Computed values

r2SCAN predicts that Fe2Ni [I4/mmm] has a magnetic moment of 2.19 μB/atom.